Computed values

We ran r2SCAN+U on NaMn₃C₄O₁₂ [C2] and found that its formation enthalpy is -1.8 eV per atom.